First-principles data

Within PBE+U, Ag3FeP2O8 (C2/m) is found to have a heat of formation of -1.81 eV/atom.

Within GLLB-SC, a sheet of GeBiInTe4 is found to have an electron band mass of 0.27 m_0.